DFT results

| crystal | symmetry | system | functional | remark | result |
|---|---|---|---|---|---|
| diamond cubic Si | Fd-3m | interstitial Rh, charge 0, spin 1/2, about C2v symmetry, nucleus: Si with 4 Si at 2.36 Å, 6.05 Å from the atom with the most spin, mean of 4 alike | PBEsol on HSE06 geometries | not a gapped ground state in this method; sensitive to the k-mesh | Voronoi atomic spin population ρ 0.006 electrons |
| gas-phase dissociative electron attachment e⁻ + AsCl2(NHMe) → AsCl(NHMe)⁻ + Cl | - | - | B2GP-PLYP-D3(BJ)//ωB97X-D3(BJ) | not checked against measurements | 0 K thermochemical threshold energy 1.94 eV |
| reaction cyclo[C(CH(CH3)2)CHCH2C(CH3)CHCH]* → cymene* + H* on Ru(0001) | - | cymene: p-cymene | r2SCAN+rVV10//rev-vdW-DF2 | not checked against measurements | reaction energy with each species adsorbed separately -0.78 eV |
| SiBrN(CH3)2 adspecies on the Si termination of NbSi2(10-12) | - | - | optB88-vdW//rev-vdW-DF2 | the same calculation in rev-vdW-DF2 missed its lab check | formation energy with gas-phase CH4, NH3, SiH4, HBr and H2 molecules as reference -0.77 eV |
| missing O atom near the interface of amorphous HfO2 with amorphous InGaZnO4 | - | 1.9 Å into the amorphous HfO2 from interface 1, total charge +2, reaction: H in the O vacancy + H on a nearby anion → the vacancy + H2 | r²SCAN | one path at one site in one model; not checked against measurements | barrier height for the reverse reaction 0.44 eV |
| cubic zinc monoselenide | - | P incorporated on the Se sublattice | DD-RSH-CAM | a lower state may be missing; this method missed its lab check on levels | emission linewidth at 300 K for electron capture by the 0 charge state 0.37 eV |
| TiB2 | P6/mmm | neutral Ti vacancy | optB86b-vdW on r2SCAN geometries | not checked against measurements; may not be converged with the cell's size | E_form vs. elemental bulk Ti 5.27 eV |
| intermediate in the aqueous oxidation of the Si-Ge bond of SiH2(OH)-GeH3 (a cluster model of SiGe) by HO2⁻ | - | 3 further explicit waters, etchant at 1 mol/L, multistep oxidation; at this point: adduct | B3LYP-D4/C-PCM | - | Si-Ge bond distance (bond to the leaving group) 2.417 angstrom |
| gas-phase dissociative electron attachment e⁻ + Zn(OH)(acac) → Zn(acac) + OH⁻ | - | acac: acetylacetonato | PBE0-D3(BJ)//ωB97X-D3(BJ) | not checked against measurements | 0 K thermochemical threshold energy 2.48 eV |
| α-cristobalite SiO2(101) with 4.9 single silanols per nm² | - | C atom (in a molecule with no bond to the surface; bonded to 3 H and C) of intact adsorbed BuNH2, coverage 0.61 per nm² | r2SCAN ΔSCF on r2SCAN+rVV10 geometries | not checked against measurements | core-level C 1s binding-energy shift (relative to C bonded to 3 H and C in gaseous BuNH2) -0.30 eV; initial-state part of the C 1s shift (relative to C bonded to 3 H and C in gaseous BuNH2) 0.31 eV; final-state (screening) part of the C 1s shift (relative to C bonded to 3 H and C in gaseous BuNH2) -0.61 eV |
| Mn_2 on clean distorted-cubic TaN(100) | - | lowest-energy flat-lying configuration | PBEsol | a soft, vacancy-free slab, unlike the real crystal | minimum Mn–Mn distance within the cluster 2.60 angstrom; distance to the nearest surface N atom 1.88 angstrom; Bader net charge on the supported cluster (positive = electron-deficient) 0.35 e; Hirshfeld net spin population N↑ − N↓ of the cluster 7.4 μ_B; cluster adhesion energy referenced to the unrelaxed gas-phase cluster in its supported shape (positive means bound) 4.93 eV |
| reaction intermediate of WCl5 + AlH3 → WHCl4 + AlH2Cl (ligand exchange, gas phase) | - | doublet, with both the old and the new bonds, off the path | PW6B95-D3(BJ)//ωB97X-D3(BJ) (ωB97X-V for some structures) | not checked against measurements; strong spin-orbit coupling is left out | relative enthalpy ΔH at 298 K (isolated reactants taken as zero) -149.5 kJ/mol |
| NH2NH* → NH2* + NH* on Ir(211) | - | - | optB88-vdW//rev-vdW-DF2 | the same calculation in rev-vdW-DF2 missed its lab check | Ea from the adsorbed reactant 0.59 eV |
| O at the asymmetric 33.6° grain boundary (-2 -13 5)/(-3 -3 2) (Σ33) in bcc Mo | - | lowest-energy configuration from the search, coverage 2.86 nm⁻² | r2SCAN + Landauer transport | this method missed its lab check on pure metals' clean boundaries | segregation-induced change in GB specific resistance 0.134 fΩ m²; specific resistance 0.972 fΩ m²; electron reflection coefficient R (mean), (-2 -13 5) side incidence 54.5 %; electron reflection coefficient R (mean), (-3 -3 2) side incidence 53.8 %; ballistic Landauer conductance per unit area 0.5568 ×10¹⁵ S/m² |
| gas-phase dissociation SiMe(SiH3)⁻ → SiMe⁻ + SiH3 | - | - | ωB97M-V//ωB97X-D3(BJ) | not checked against measurements | ΔE of dissociation at 0 K 3.12 eV |
| Si(NH2)-NH + F⁻ reaction (aq, Si–N cleavage, corner site of the Si4(NH)6 cage model of silicon nitride, other corners bearing H) | - | 3 additional explicit water molecules, 1 M etchant, associative mechanism | ωB97M-V/C-PCM//B3LYP-D4 | this method missed its lab check | ΔG(separated reactants → reactant complex) at 25 °C 37.1 kJ/mol; ΔG_TS1 relative to the sum of the isolated reactants (Si–F bond making, T = 25 °C) 58.6 kJ/mol; Gibbs energy change from the separated reactants to the first intermediate (adduct) at 25 °C 38.4 kJ/mol; Gibbs free energy of the second transition state (H transfer) relative to the separated reactants at 25 °C 59.3 kJ/mol; ΔG(separated reactants → adduct Int2) at 25 °C 44.4 kJ/mol; Gibbs energy ΔG at 25 °C of the third intermediate (an adduct) referenced to infinitely separated reactants 45.8 kJ/mol |
| copper interstitial in amorphous La2Si2O7 | - | EF = Eg/2 above the VBM | r2SCAN+rVV10 on r2SCAN geometries | not checked against measurements; a learned potential made the glass | energetically favored charge state 1 e |
| rock-salt titanium(III) nitride | No. 225 | Ta–vacancy defect pair (Ta_{Ti}–V_{Ti}), at the global minimum of its migration energy profile | r²SCAN | not checked against measurements | lowest eigenvalue of the elastic dipole tensor (positive for lattice expansion) -1.5 eV; intermediate principal elastic dipole component (sign convention: positive = expansive) -1.1 eV; elastic dipole tensor, max. principal value (> 0 for expansion) -0.6 eV |
| gas-phase DEA reaction SeF3 + e⁻ → SeF2⁻ + F | - | - | PBE0-D3(BJ)//ωB97X-D3(BJ) | not checked against measurements | 0 K thermochemical threshold energy 0.60 eV |
| hexagonal boron nitride | - | C incorporated on the N sublattice | r2SCAN+rVV10 | this charge state isn't settled | Bader charge on C for defect charge state q = +1 -2.00 e |
| diffusion of the Al self-interstitial along the coincidence interface of NiAl(110) with Ru(0001) | - | heterointerface cell of 8:15 surface cells at 30°, Ru lattice strained to fit by -0.2% and -2.2% | RPBE | the same calculation in r2SCAN missed its lab check; an idealized interface; the defect's lowest form includes an antisite, and might come apart | segregation energy of the defect from the NiAl lattice interior (negative = trapped at the boundary) -2.86 eV |
| CH3O on Co/Si-terminated CoSi(100) | - | - | rev-vdW-DF2 | this method missed its lab check | formation energy w.r.t. CH4(g) + H2O(g) + H2(g) 0.12 eV |
| gas-phase dissociation InMeEt → InMe + C2H5 | - | - | B2GP-PLYP-D3(BJ)//ωB97X-D3(BJ) | not checked against measurements | bond dissociation energy D_0 0.82 eV |
| P42/nmc tetragonal HfO2, In on 18.8% of cation sites, compensating O vacancies on 4.69% of O sites | - | zero stress, one Hf26In6O61 special quasirandom structure (SQS) | r2SCAN+rVV10 | not checked against measurements; the tetragonal cell is distorted, and is tetragonal only on average | calculated band gap Eg (counting any defect levels) 3.6 eV |
| gaseous CN⁺ | - | triplet, cation of: cyano radical | PBE0-D3(BJ)//ωB97X-D3(BJ) | the singlet is spin-contaminated, so the true gap is probably about twice this | electronic energy of the singlet state with respect to the triplet state 0.30 eV |
| dissociation of adsorbed SiF2I into adsorbed SiFI and an adsorbed F atom on Si-terminated PtSi(011) (axes b < a < c) | - | - | optB88-vdW//rev-vdW-DF2 | the same calculation in rev-vdW-DF2 missed its lab check | Ea from the adsorbed reactant 0.61 eV |
| splitting of chemisorbed AlBrI into adsorbed AlBr and an iodine adatom on Al-terminated Al3Ti(110) | - | - | rev-vdW-DF2 | this method missed its lab check; the top lies below the separated reactants or products | Ea from the adsorbed reactant 0.24 eV |
| rock-salt magnesium monoxide | - | B–F defect pair (B_{Mg}–F_{O}), most favourable atomic arrangement for each defect charge | DD-r2SCAN | not checked against measurements | (+/0) donor level above the valence band 6.97 eV; pressure coefficient of the (+1/0) charge transition level with respect to the valence band edge 44 meV/GPa; pressure coefficient of the (+1/0) transition level relative to the conduction band, as depth below the CBM 20 meV/GPa |
| bixbyite indium sesquioxide | - | Na incorporated on the In sublattice, defect charge 0, In site with CN = 6, host d(In–O) = 2.13–2.23 Å | r²SCAN | such values missed their lab check, which had only other elements | initial-state In 3d core-level binding-energy shift relative to the perfect crystal, averaged over 4 atoms 3.2 Å from the defect center -0.23 eV; initial-state In 3d core-level binding-energy shift relative to the perfect crystal, averaged over 2 atoms 3.4 Å from the defect center 0.18 eV; initial-state In 3d core-level shift ΔEB with respect to the perfect crystal for the atom at 3.9 Å from the defect centre -0.17 eV |
| germanium dangling bond with two Si back-bonds and one Ge back-bond near the SiO2/Si0.5Ge0.5(001) interface, Si0.5Ge0.5 relaxed | - | 0.9 Å into the Si0.5Ge0.5 from interface 1, total charge 0, reaction: Ge• + HF → Ge-F + H | r2SCAN+rVV10 + transition-state theory with a kT/h prefactor | one path at one site in one model; the released atom ends up bonded, not free; the products have a lower arrangement; not checked against measurements | log10(k_reverse [s⁻¹]) at 125 °C, incl. ZPE 2.4; log10(k_reverse [s⁻¹]) at 400 °C, incl. ZPE 6.9 |
| indium monoarsenide | No. 216 | interstitial Frank partial, b = 1/3⟨111⟩, ξ = ⟨110⟩, SF plane (111), best core geometry from the search, dipole configuration under periodic boundary conditions, core spacing 22 Å | HSE06 on r2SCAN geometries | this method missed its lab check; the cell has little or no gap, so it may not be converged; bands overlap or are partly filled | topmost filled level over both cores, measured from the top of the bulk valence band, at a bulk gap of 0.36 eV 0.50 eV; lowest unoccupied state above the bulk valence band maximum, over both dislocation cores, for a bulk band gap of 0.36 eV 0.63 eV |
| gas-phase electron-impact dissociative ionization CF3CN + e⁻ → CF3C⁺ (rearranged) + N + 2e⁻ | - | parent molecule: trifluoroacetonitrile | B2GP-PLYP-D3(BJ)//ωB97X-D3(BJ) | this method's mean absolute error is over its lab check's limit | 0 K thermochemical threshold energy 17.72 eV |